Simulation summary

crystal & theory & remark & enthalpy of reaction at 298 K [eV] \\
\hline
the reaction CoH(PF3)4(g) + 4 N2O(g) → Co(s) + 4 POF3(g) + 1/2 H2(g) + 4 N2(g) & ωB97M-V with measured sublimation enthalpies & this method missed its lab check & -14.47 \\